Simulation summary

## BaSrTlTaO6 (F-43m, no. 216)
r2SCAN+D3(BJ)-ATM results
remark: doubtful: the cell and its end members may not have kept one structure
energy of mixing from Sr2TlTaO6 and Ba2TlTaO6 in the Fm-3m structure: 3.094 meV/atom